Calculated properties

Crystal & Space group & Theory & Result \\
\hline
Mn₁₇Ge₃As₄ & No. 99 & r²SCAN & ρ_calc 6.45 g/cm3; energy relative to the most stable decomposition products 59 meV/atom; cohesive energy 3.45 eV atom⁻¹; DOS at EF 0.54 per eV per atom \\
pyrochlore Gd₂Hf₂O₇(211) surface & - & r²SCAN & surface energy γ 1.87 J/m2 \\